{"formula": "BaSrIrGa", "sg": "R3m", "case": "(11-20) surface, 8.7 Å film", "xc": "DFT-r2SCAN", "mean nearest-neighbour distance [angstrom]": 2.746, "separation of the film's two opposite outermost atomic planes [angstrom]": 7.138, "minimum nearest-neighbour distance [angstrom]": 2.405}
{"formula": "monoclinic RbCuTe3", "sg": "C2/c, No. 15", "case": "(001) face, thickness t = 11.5 Å", "xc": "DFT-HSE06", "remark": "doubtful", "calculated band gap [eV]": 0.37}
{"formula": "triclinic In2Ga4P3As3", "sg": "P1, No. 1", "case": "Cd atom occupying an In lattice site (next to 2 As and 2 P), 1/4 substitution", "xc": "AM05", "calculated energy separation between the highest filled and lowest empty states [eV]": 0.000}
{"formula": "Mg2CoWO6", "sg": "R3", "case": "neutral Li interstitial, 40-atom cell, from the pure elements", "xc": "revTPSS", "remark": "doubtful: it includes the strain energy of another functional's geometry", "formation enthalpy [eV]": -0.89}